According to RPBE, Nb-segregated Mo(110)/Ru(0001) coincidence interface (interfacial solute density of one atom per 1.05 nm², 15:16 surface cells in coincidence at 24.7°, ruthenium layer strained by 3% and 0.9%) (remark: not checked against measurements; an idealized interface, with no sites tried inside the Ru) has a segregation energy from a substitutional site in bulk Mo (negative if bound) (most stable site) of -0.11 eV.

According to r²SCAN+rVV10, the reaction Hf-N + H2O → Hf-OH + H-N of one molecule with one Hf-N bond in amorphous Hf2Si2O5N2 (at one 2.08 Å bond picked for a low transition state and for a low product, with the attacked Hf bonded to 3 N and 2 O, and the leaving N to 1 Si and 2 Hf at angles of 97° and 117° to the bond) (remark: barely checked against measurements; a learned potential made the glass; other bonds change too; probably about 0.2 eV too low, to judge by coupled cluster on molecules; the search is unsure in glasses with a metal; the attacked bond doesn't fully break) has a transition-state energy (relative to the free gas and the empty glass) of -0.72 eV.

At the rev-vdW-DF2 level, splitting of chemisorbed SiBr3I into adsorbed SiBr2I and a bromine adatom on Si-terminated WSi2(112) with the tetragonal structure (remark: the barrier may be far too high, as the path may not begin at the reactant's lowest pose; the saddle is mainly another motion than the bond's breaking) shows a Br-Si distance in the transition state (breaking bond) of 2.28 Å, a magnitude of the transition state's imaginary frequency (rigid slab) of 82 cm-1, a net Bader charge on the adsorbate in the transition state of -0.36 e and a zero-point correction to the forward barrier of 0.00 eV.

At the r²SCAN on r²SCAN+rVV10 geometries level, a free-standing (111) film of 5 cation layers cut from monoclinic (P21/c) ZrO2 (with 1 HCl taken up on each face per 49 Å² cell) (remark: not checked against measurements; sensitive to the arrangement of H) shows a magnitude of the difference between its faces' vacuum levels of 0.00 eV.